Computed values

## Li2CdZnF6 in R3, -0.5% biaxial strain in the (11-20) plane
vdW-DF2 results
calculated direct gap Eg,dir: 3.967 eV

## Cs4CdAsP in R3m, rhombohedral
optB86b-vdW results
calculated direct gap Eg,dir: 0.930 eV